Simulation summary

At the MACE-MPA-0 (machine-learned potential) level, ZrGeO₄ (No. 47) shows a lowest optical phonon at the zone centre (negative if imaginary) of 47.06 cm⁻¹. At the DFT-PBEsol level, Ge₂ZrSnO₆ (No. 225) shows a lowest optical phonon at the zone centre (negative if imaginary) of -262.5 cm⁻¹, a mean electronic relative permittivity of 7.980, a long-wavelength refractive index (mean over directions) of 2.825 and a birefringence (extraordinary less ordinary index) of 0.000. At the DFT-r2SCAN level, SnSi3O8 (C2/m) shows a lowest optical phonon at the zone centre (negative if imaginary) of 181.6 cm⁻¹, a mean electronic relative permittivity of 3.497 and a long-wavelength refractive index (mean over directions) of 1.870. According to SevenNet-l3i5 (machine-learned potential), Hf3Zr2B4N (R3m) has a lowest optical phonon at the zone centre (negative if imaginary) of 80.70 cm⁻¹. According to MACE-MPA-0 (machine-learned potential), SnSi5 (Imm2) (at 1 GPa) has a lowest optical phonon at the zone centre (negative if imaginary) of 104.2 cm⁻¹. At the GFN1-xTB (tight binding) level, B₄N₃P (No. 44) shows a lowest optical phonon at the zone centre (negative if imaginary) of -319.4 cm⁻¹. At the DFT-PBEsol level, intermetallic LiLaIn₆ (No. 123) (uniaxially strained by +1% along [110]) shows a lowest optical phonon at the zone centre (negative if imaginary) of 51.63 cm⁻¹. At the SevenNet-0 (machine-learned potential) level, cadmium hafnium lead oxide (Cd₂HfPbO₆) (No. 87) shows a lowest optical phonon at the zone centre (negative if imaginary) of -211.2 cm⁻¹.